First-principles data

1. YCu3As2 (No. 164): DFT (PBEsol) energy of formation -0.51 eV/atom
2. KGeF3 (No. 11): DFT-LDA (remark: doubtful: it includes the strain energy of another functional's geometry) energy of formation -2.64 eV/atom
3. NaSr2CsCl6 (R3): SCAN (remark: doubtful: it includes the strain energy of another functional's geometry) energy of formation -2.54 eV/atom
4. Au2GeSe2Te (No. 44): optB88-vdW (remark: doubtful: it includes the strain energy of another functional's geometry) energy of formation 0.04 eV/atom
5. NbTa2Mo5 (I4/mmm): PET-OMAD-S (machine-learned potential) energy of formation -0.13 eV/atom
6. Ta2NbPt (No. 225): TPSS energy of formation -0.26 eV/atom
7. LuTaSe4 (No. 13): PET-MAD-S 1.6 (machine-learned potential) energy of formation -1.24 eV/atom
8. VCo3 (No. 221): RPA@PBEsol (remark: doubtful: it includes the strain energy of another functional's geometry) energy of formation -0.08 eV/atom
9. MoGe (No. 198): r2SCAN-L energy of formation -0.04 eV/atom
10. WRu2In (P4/mmm): vdW-DF3-opt1 energy of formation 0.03 eV/atom
11. Pb3CdS2Se2 (R3m): DFT-LDA energy of formation -0.55 eV/atom
12. C5Sb4 (No. 161): r2SCAN meta-GGA (remark: doubtful: it includes the strain energy of another functional's geometry) energy of formation 1.41 eV/atom